At the harmonic transition-state theory on optB88-vdW//rev-vdW-DF2 level, detachment of acac from SiH in SiHOC(CH3)(CHC(CH3)(O))* on Rh(111), with both fragments remaining adsorbed (acac: acetylacetonate) (remark: the same calculation in rev-vdW-DF2 missed its lab check on barriers; the saddle has no imaginary mode on a rigid slab) shows a log10 of the rate constant of the forward reaction in s⁻¹ at 200 °C of 5.0, a log10 of the rate constant of the forward reaction in s⁻¹ at 300 °C of 6.4, a log10 of the rate constant of the forward reaction in s⁻¹ at 400 °C of 7.4 and a log10 of the reverse rate coefficient in s⁻¹ per surface site at 300 °C, for unit coverages of the reacting species of 9.1.
At the harmonic transition-state theory on rev-vdW-DF2 level, the reaction CH3C(O)C(CH)CH2* + O* → CH2C(CH)C(CH2)O* + OH* on the Ru(10-11) surface (remark: this method missed its lab check on barriers; the barrier may be too low, as DFT didn't follow the whole path) shows a base-10 logarithm of the per-site forward rate constant in s⁻¹ at 200 °C and unit coverages of -0.2, a base-10 logarithm of the per-site forward rate constant in s⁻¹ at 300 °C and unit coverages of 2.1, a base-10 logarithm of the per-site forward rate constant in s⁻¹ at 400 °C and unit coverages of 3.7 and a log10 of the reverse rate coefficient in s⁻¹ per surface site at 300 °C, for unit coverages of the reacting species of 5.3.
At the harmonic transition-state theory on optB88-vdW//rev-vdW-DF2 level, SiH2Cl2* → SiH2Cl* + Cl* on Cu(111) (remark: the same calculation in rev-vdW-DF2 missed its lab check on barriers) shows a log10 of the rate constant of the forward reaction in s⁻¹ at 200 °C of 8.3, a log10 of the rate constant of the forward reaction in s⁻¹ at 300 °C of 9.1, a log10 of the rate constant of the forward reaction in s⁻¹ at 400 °C of 9.6, a log10 of the reverse rate coefficient in s⁻¹ per surface site at 300 °C, for unit coverages of the reacting species of 4.7 and a log₁₀ of the surface reaction probability per collision from the gas phase at 300 °C of -4.2.
According to harmonic transition-state theory on rev-vdW-DF2, the reaction Sc(Cp)* + H* → Sc* + CpH* on Al/Sc-terminated Al3Sc(111) (remark: this method missed its lab check on barriers; the saddle is only one stage's, and another may be higher; DFT didn't follow the whole path) has a base-10 logarithm of the per-site forward rate constant in s⁻¹ at 200 °C and unit coverages of -17.9, a base-10 logarithm of the per-site forward rate constant in s⁻¹ at 300 °C and unit coverages of -12.7, a base-10 logarithm of the per-site forward rate constant in s⁻¹ at 400 °C and unit coverages of -9.0 and a log10 of the reverse rate coefficient in s⁻¹ per surface site at 300 °C, for unit coverages of the reacting species of 7.1.
At the harmonic transition-state theory on r²SCAN+rVV10//rev-vdW-DF2 level, the reaction of adsorbed Al(CH3)2 with adsorbed MoF6 to form adsorbed Al(CH3)2F and MoF5 on Mo(111) (remark: the same calculation in rev-vdW-DF2 missed its lab check on barriers; a lower minimum lies just before the saddle) shows a base-10 logarithm of the per-site forward rate constant in s⁻¹ at 200 °C and unit coverages of 13.0, a base-10 logarithm of the per-site forward rate constant in s⁻¹ at 300 °C and unit coverages of 13.1 and a base-10 logarithm of the per-site forward rate constant in s⁻¹ at 400 °C and unit coverages of 13.1.
At the harmonic transition-state theory on rev-vdW-DF2 level, the reaction Ti(N(CH3)2)2(C2H5)Cl* → Ti(N(CH3)2)2(C2H4)Cl* + H* on Al-terminated γ-TiAl(110) (remark: this method missed its lab check on barriers; further bonds break past the saddle) shows a log10 of the rate constant of the forward reaction in s⁻¹ at 200 °C of 7.5, a log10 of the rate constant of the forward reaction in s⁻¹ at 300 °C of 8.4, a log10 of the rate constant of the forward reaction in s⁻¹ at 400 °C of 9.0 and a log10 of the reverse rate coefficient in s⁻¹ per surface site at 300 °C, for unit coverages of the reacting species of 8.6.
At the harmonic transition-state theory on r²SCAN+rVV10//rev-vdW-DF2 level, the reaction AlH(CH3)* → AlH* + CH3* on Al-terminated RuAl(100) (remark: the same calculation in rev-vdW-DF2 missed its lab check on barriers) shows a log10 of the rate constant of the forward reaction in s⁻¹ at 200 °C of 4.7, a log10 of the rate constant of the forward reaction in s⁻¹ at 300 °C of 6.1, a log10 of the rate constant of the forward reaction in s⁻¹ at 400 °C of 7.1 and a log10 of the reverse rate coefficient in s⁻¹ per surface site at 300 °C, for unit coverages of the reacting species of 9.4.
According to harmonic transition-state theory on RPBE//rev-vdW-DF2, Ni(CH2CHCH2)(CH2CHCH)* → Ni(CH2CHCH2)* + CH2CHCH* on Ni(111) (remark: the saddle has no imaginary mode on a rigid slab) has a log10 of the rate constant of the forward reaction in s⁻¹ at 200 °C of 4.6, a log10 of the rate constant of the forward reaction in s⁻¹ at 300 °C of 5.9, a log10 of the rate constant of the forward reaction in s⁻¹ at 400 °C of 6.8 and a log10 of the reverse rate coefficient in s⁻¹ per surface site at 300 °C, for unit coverages of the reacting species of 6.6.
At the harmonic transition-state theory on rev-vdW-DF2 level, HCO* → CO* + H* on Ir(211) (remark: this method missed its lab check on barriers; the saddle is mainly another motion than the bond's breaking) shows a log10 of the rate constant of the forward reaction in s⁻¹ at 200 °C of 8.8, a log10 of the rate constant of the forward reaction in s⁻¹ at 300 °C of 9.7, a log10 of the rate constant of the forward reaction in s⁻¹ at 400 °C of 10.4 and a log10 of the reverse rate coefficient in s⁻¹ per surface site at 300 °C, for unit coverages of the reacting species of -1.8.
At the harmonic transition-state theory on r²SCAN+rVV10//rev-vdW-DF2 level, the reaction BC* → B* + C* on Si-terminated tetragonal MoSi2(112) (remark: the same calculation in rev-vdW-DF2 missed its lab check on barriers; the saddle has no imaginary mode on a rigid slab; the surface itself rearranges) shows a log10 of the rate constant of the forward reaction in s⁻¹ at 200 °C of -9.4, a log10 of the rate constant of the forward reaction in s⁻¹ at 300 °C of -5.4 and a log10 of the rate constant of the forward reaction in s⁻¹ at 400 °C of -2.7.
According to harmonic transition-state theory on r²SCAN+rVV10//rev-vdW-DF2, bond scission in CH2CH* giving CH2* and CH* on C49-TiSi2(021) terminated by Si atoms (lattice constants a < c < b) (remark: the same calculation in rev-vdW-DF2 missed its lab check on barriers; the barrier may be too low, as DFT didn't follow the whole path) has a log10 of the rate constant of the forward reaction in s⁻¹ at 200 °C of 3.9, a log10 of the rate constant of the forward reaction in s⁻¹ at 300 °C of 5.5, a log10 of the rate constant of the forward reaction in s⁻¹ at 400 °C of 6.6 and a log10 of the reverse rate coefficient in s⁻¹ per surface site at 300 °C, for unit coverages of the reacting species of 0.9.